Simulation summary

Crystal  Symmetry  Case  Functional  Remark  Result
3R-tungsten diselenide  -  -  r²SCAN+rVV10  -  W root mean square displacement (1D RMSD) at 298 K 0.067 angstrom; Se root mean square displacement (1D RMSD) at 298 K 0.075 angstrom
Sr2ZnMoN4  Pmmn  -  r2SCAN  -  dω_max/dP 5.4 cm-1/GPa; Grüneisen constant of the highest-frequency vibration 0.59; minimum mode Grüneisen parameter for frequencies at or above 50 cm-1 -0.13; incompressibility 102 GPa
trigonal Bi1 In1 O6 W1  P-31c  hole transport  HSE06 + spin-orbit coupling  -  Seebeck coefficient (1e+18 cm⁻³ doping, 900 K) 560 μV/K; Seebeck coefficient (1e+19 cm⁻³ doping, 900 K) 363 μV/K; Seebeck coefficient (1e+20 cm⁻³ doping, 900 K) 184 μV/K; Seebeck coefficient (1e+21 cm⁻³ doping, 900 K) 81 μV/K
monoclinic CuH10C10P2O2I  C2  -  r²SCAN and r²SCAN+rVV10  signs depend on the cell's orientation  Pockels tensor component r32 1.52 pm/V; Pockels tensor component r61 1.08 pm/V; Pockels tensor component r12 0.82 pm/V; Pockels tensor component r22 -0.68 pm/V; Pockels tensor component r41 -0.55 pm/V; Pockels tensor component r63 -0.52 pm/V